Computed values

| compound | space group | system | theory | remark | hole eff. mass (directional harmonic avg.) [m_0] |
|---|---|---|---|---|---|
| orthorhombic Al₂LuLaO₆ | Pmma | -3.6% (010) biaxial strain, out-of-plane dimension fixed | PBE+D3(BJ) | doubtful | 1.413 |